Simulation summary

crystal, case, functional, remark, result
vapor-phase abstraction reaction of (ethylcyclopentadienyl)dicarbonylrhodium with CH3 to Rh(cyclo[C(CH2CH2)CHCHCHCH])(CO)2 + CH4, -, r2SCAN-D4//ωB97X-D3(BJ), the same calculation in ωB97M-V missed its lab check on transition metals' reaction enthalpies, reaction enthalpy at 298 K -17.4 kJ/mol
reaction of Sn(NH2)Cl3 with NH3 to form Sn(NH2)2Cl2 and HCl in the gas phase, -, PW6B95-D3(BJ)//ωB97X-D3(BJ), -, reaction enthalpy at 298 K 71.6 kJ/mol
reaction of Ga(CH3)I2 with HI to form GaI3 and CH4 in the gas phase, -, PW6B95-D3(BJ)//ωB97X-D3(BJ), -, reaction enthalpy at 298 K -127.6 kJ/mol
the gas-phase ligand exchange ScCp2Cl + Al(CH3)3 → Sc(CH3)Cp2 + Al(CH3)2Cl, -, ωB97M-V//ωB97X-D3(BJ), not checked against measurements, reaction enthalpy at 298 K 61.0 kJ/mol; Gibbs energy of reaction at 100 °C and 1 bar 59.0 kJ/mol; Gibbs energy of reaction at 200 °C and 1 bar 58.3 kJ/mol; Gibbs energy of reaction at 300 °C and 1 bar 57.5 kJ/mol; Gibbs energy of reaction at 400 °C and 1 bar 56.7 kJ/mol
the gas-phase protolysis Ti(N(CH3)2)2Cl2 + CH3OH → Ti(N(CH3)2)(CH3O)Cl2 + HN(CH3)2, -, PW6B95-D3(BJ)//ωB97X-D3(BJ), the same calculation in ωB97M-V missed its lab check on transition metals' reaction enthalpies, reaction enthalpy at 298 K -55.9 kJ/mol
gas-phase protolysis Ni(tmeda)ClF + HF → Ni(tmeda)F2 + HCl, tmeda: tetramethylethylenediamine, PW6B95-D3(BJ)//ωB97X-D3(BJ), the same calculation in ωB97M-V missed its lab check on transition metals' reaction enthalpies, reaction enthalpy at 298 K 59.0 kJ/mol
reaction of Ta(CH3)3Cl2 with CH3CH2OH to form Ta(CH3CH2O)(CH3)3Cl and HCl in the gas phase, -, PW6B95-D3(BJ)//ωB97X-D3(BJ), the same calculation in ωB97M-V missed its lab check on transition metals' reaction enthalpies, reaction enthalpy at 298 K -15.4 kJ/mol
abstraction reaction OH + Ir(Me-amd)(CO)2 → H2O + Ir(CH3NC(CH2)NCH3)(CO)2 (gas phase), "Me-amd: N,N'-dimethylacetamidinate", PBE0-D3(BJ)//ωB97X-D3(BJ), the same calculation in ωB97M-V missed its lab check on transition metals' reaction enthalpies, reaction enthalpy at 298 K -92.9 kJ/mol
gas-phase oxidative addition Rh(MeCp) + CH3OH → RhH(CH3O)(MeCp), -, CCSD(T)//ωB97X-D3(BJ), the same calculation in ωB97M-V missed its lab check on transition metals' reaction enthalpies, reaction enthalpy at 298 K -141.0 kJ/mol
bimolecular gas-phase exchange WHBr4 + AlH3 → WH2Br3 + AlH2Br, -, r2SCAN-D4//ωB97X-D3(BJ), not checked against measurements; strong spin-orbit coupling is left out, reaction enthalpy at 298 K -73.8 kJ/mol
reaction of WO(CH3O)F3 with CH3OH to form WO(CH3O)2F2 and HF in the gas phase, -, PW6B95-D3(BJ)//ωB97X-D3(BJ), the same calculation in ωB97M-V missed its lab check on transition metals' reaction enthalpies, reaction enthalpy at 298 K 8.9 kJ/mol
the gas-phase ligand exchange In(C2H5)F2 + Zn(C2H5)2 → In(C2H5)2F + Zn(C2H5)F, -, CCSD(T)//ωB97X-D3(BJ), not checked against measurements, reaction enthalpy at 298 K -31.1 kJ/mol
gas-phase protolysis Ru(acac)2(CO)2 + HCOOH → Ru(HCOO)(acac)(CO)2 + Hacac, "Hacac: acetylacetone (enol), acac: acetylacetonate", PW6B95-D3(BJ)//ωB97X-D3(BJ), the same calculation in ωB97M-V missed its lab check on transition metals' reaction enthalpies, reaction enthalpy at 298 K 32.8 kJ/mol
the gas-phase ligand exchange SiHCl2CH2CH3 + Zn(C2H5)2 → SiCl2(CH2CH3)2 + ZnH(C2H5), -, CCSD(T)//ωB97X-D3(BJ), not checked against measurements, reaction enthalpy at 298 K -32.3 kJ/mol
bimolecular gas-phase exchange AlF3 + Ga(CH3)3 → Al(CH3)F2 + Ga(CH3)2F, -, ωB97M-V//ωB97X-D3(BJ), not checked against measurements, reaction enthalpy at 298 K 30.1 kJ/mol; Gibbs energy of reaction at 100 °C and 1 bar 22.6 kJ/mol; Gibbs energy of reaction at 200 °C and 1 bar 20.6 kJ/mol; Gibbs energy of reaction at 300 °C and 1 bar 18.6 kJ/mol; Gibbs energy of reaction at 400 °C and 1 bar 16.5 kJ/mol
bimolecular gas-phase insertion step SiHCl + HfCl4 → Hf(SiHCl2)Cl3, -, ωB97M-V//ωB97X-D3(BJ), this method missed its lab check on transition metals' reaction enthalpies; the bond is only partly broken in the product, reaction enthalpy at 298 K -81.1 kJ/mol; Gibbs energy of reaction at 100 °C and 1 bar -24.3 kJ/mol; Gibbs energy of reaction at 200 °C and 1 bar -8.3 kJ/mol; Gibbs energy of reaction at 300 °C and 1 bar 7.6 kJ/mol; Gibbs energy of reaction at 400 °C and 1 bar 23.4 kJ/mol
bimolecular gas-phase exchange InF3 + SiH(CH3)3 → InHF2 + SiF(CH3)3, -, ωB97M-V//ωB97X-D3(BJ), not checked against measurements, reaction enthalpy at 298 K -142.2 kJ/mol; Gibbs energy of reaction at 100 °C and 1 bar -143.8 kJ/mol; Gibbs energy of reaction at 200 °C and 1 bar -144.6 kJ/mol; Gibbs energy of reaction at 300 °C and 1 bar -145.4 kJ/mol; Gibbs energy of reaction at 400 °C and 1 bar -146.2 kJ/mol
the gas-phase ligand exchange SiH2Br2 + AlH3 → SiH3Br + AlH2Br, -, PW6B95-D3(BJ)//ωB97X-D3(BJ), not checked against measurements, reaction enthalpy at 298 K -74.7 kJ/mol
gas-phase abstraction MoH2(EtCp)2 + OH → MoH(EtCp)2 + H2O, -, PBE0-D3(BJ)//ωB97X-D3(BJ), the same calculation in ωB97M-V missed its lab check on transition metals' reaction enthalpies, reaction enthalpy at 298 K -207.4 kJ/mol
bimolecular gas-phase exchange WBr5 + SiH(CH3)3 → WHBr4 + SiBr(CH3)3, -, r2SCAN-D4//ωB97X-D3(BJ), not checked against measurements; strong spin-orbit coupling is left out, reaction enthalpy at 298 K -30.7 kJ/mol